Computed values

When CsRb₄GeO₃(NH)(NH₂) in P1̄, No. 2 is calculated with G₀W₀@r2SCAN, the calculated difference between the direct and fundamental G0W0 band gaps without excitonic effects is 0.01 eV. We ran G₀W₀@r2SCAN on C10N2SeF6 in P21 and found that its calculated difference between the direct and fundamental G0W0 band gaps without excitonic effects is 0.28 eV. We ran G₀W₀@r2SCAN on Rb4NaGeO3(NH)(NH2) in P-1 and found that its calculated difference between the direct and fundamental G0W0 band gaps without excitonic effects is 0.00 eV.